Simulation summary

crystal, case, method, remark, result
an isolated pair of neutral Nb and Sb atoms, "lowest electronic state found, spin-unrestricted", scalar-relativistic r2SCAN, "spin-contaminated, so the true ground state's may differ", net number of unpaired spins at a separation of 2.4 Å 2
an isolated pair of neutral As and Nb atoms, "lowest electronic state found, spin-unrestricted", scalar-relativistic Hartree-Fock, unlike r2SCAN's, net number of unpaired spins at a separation of 0.3 Å 0.00; net number of unpaired spins at a separation of 1.2 Å 4; net number of unpaired spins at a separation of 1.6 Å 4
cesium–tantalum neutral-atom pair in isolation, "spin-polarized (unrestricted), lowest state found", scalar-relativistic Hartree-Fock, unlike r2SCAN's, net number of unpaired spins at a separation of 0.45 Å 2; net number of unpaired spins at a separation of 0.6 Å 2; net number of unpaired spins at a separation of 2 Å 6; net number of unpaired spins at a separation of 2.6 Å 6; net number of unpaired spins at a separation of 2.8 Å 6
zirconium–technetium neutral-atom pair in isolation, "spin-polarized (unrestricted), lowest state found", scalar-relativistic LDA, unlike r2SCAN's, net number of unpaired spins at a separation of 0.4 Å 3